At the RPBE on rescaled rev-vdW-DF2 geometries level, a substitutional As impurity at a lattice site 2.1 Å beneath the (0001) surface of Ru (remark: the same calculation in rev-vdW-DF2 missed its lab check on pure metals) shows an As-on-Ru defect formation energy E_f (chemical potentials: gas-phase AsH3 − 3/2 H2 for As, elemental solid for Ru) of 0.38 eV and a segregation energy relative to the equivalent site 4.2 Å below the surface (negative if this site is favored) of -0.10 eV.
At the transition-state theory on rev-vdW-DF2//r2SCAN+rVV10 level, the etch step (*N)2SiF2 + MeOH(g) → (*N)SiF2(OCH3) + *NH (MeOH breaking the Si-N back bond; once the site has reacted with 1 HF; the site also has a dative bond to *NH2) on β-Si3N4(0001) with 6.0 NH2 and 6.0 NH per nm² (1.50 nm² cell) (remark: r2SCAN+rVV10 missed its lab check on barriers) shows a common logarithm of the rate in s⁻¹ per empty site for crossing the barrier from the gas at 1 Torr and 25 °C of -22.3, a common logarithm of the rate in s⁻¹ per empty site for crossing the barrier from the gas at 1 Torr and 250 °C of -12.6, a common logarithm of the rate in s⁻¹ per empty site for crossing the barrier from the gas at 1 Torr and 600 °C of -7.3, a log10 of the rate constant in s⁻¹ for reaction from the adsorbed state at 25 °C of -20.7, a log10 of the rate constant in s⁻¹ for reaction from the adsorbed state at 250 °C of -7.3 and a log10 of the rate constant in s⁻¹ for reaction from the adsorbed state at 600 °C of -0.2.
At the r2SCAN level, a Ga atom (bonded to 5 O; 3.35 Å from the defect) at an O vacancy (charge +2; the missing O was bonded to 2 In and 2 Zn; nearest metals Zn at 2.1 Å, In at 2.3 Å, In at 2.4 Å, Zn at 2.6 Å and Ga at 3.2 Å) in InGaZnO4 (amorphous) (remark: such values missed their lab check; a learned potential made the glass) shows a C_Q(⁷¹Ga) of -15.1 MHz and a quadrupolar asymmetry parameter η_Q of 0.38.
At the HSE06-D3(BJ)//r2SCAN+rVV10 level, the reaction O-H* + Ru(EtCp)(NC4H4) → O-Ru(NC4H4)* + EtCpH (Ru(EtCp)(NC4H4) = (ethylcyclopentadienyl)(pyrrolyl)ruthenium) on OH-terminated amorphous SiO2 (4.1 OH nm⁻²) (in-plane cell area 1.45 nm²) (remark: r2SCAN+rVV10 missed its lab check on barriers; a lower path may exist; one patch of a glass that a learned potential made; the adsorbed and transition states count from slightly different forms of the surface; the reference surface relaxed to a lower form; the slab has a lower form) shows an activation energy from the adsorbed state of 2.15 eV.
According to r2SCAN ΔSCF on r2SCAN+rVV10 geometries, a C atom (in CHO2; bonded to H and 2 O) of reacted HCOOH (split into CHO2 (on Hf) and H (on O)) on bare monoclinic HfO2(-111) (coverage 0.76 per nm²) (remark: its lab check passed, but had no case like this; other products may be lower; less sure, as electrons probably drifted into a level that the hole pulls down) has a C 1s core-electron binding energy (CEBE) from the adsorbate-free substrate's vacuum level on a scale anchored to one measured line of 294.15 eV.
According to r2SCAN, hexagonal close-packed Na (r2SCAN-relaxed structure) has a ρλ along the a axis at constant λ of 14.3 ×10⁻¹⁶ Ω m², a ρλ along the c axis at constant λ of 14.3 ×10⁻¹⁶ Ω m² and a constant-mean-free-path ρλ (harmonic mean over the three principal axes) of 14.3 ×10⁻¹⁶ Ω m².
According to r2SCAN with spin–orbit coupling + Boltzmann transport with a constant mean free path, YRuB2 (Pnma, no. 62) (geometry optimized at the r²SCAN level, axis convention b < a < c) (remark: not checked against measurements) has a transverse orbital magnetoresistance ratio averaged over three axes for field times mean free path of 100 T nm of 2.6 %, a transverse orbital magnetoresistance ratio averaged over three axes for field times mean free path of 1000 T nm of 77 %, a longitudinal orbital MR ratio [ρ(B) − ρ(0)]/ρ(0) at Bℓ = 100 T nm, three-axis mean of 0.85 % and a longitudinal orbital MR ratio [ρ(B) − ρ(0)]/ρ(0) at Bℓ = 1000 T nm, three-axis mean of 16 %.
According to ωB97M-V//ωB97X-D3(BJ), the gas-phase electron-impact dissociative ionization e + WOF4(AsH3) → WOF3(AsH3)⁺ + F + 2e (remark: not checked against measurements) has a minimum energy thermochemically required for the reaction at 0 K of 12.67 eV.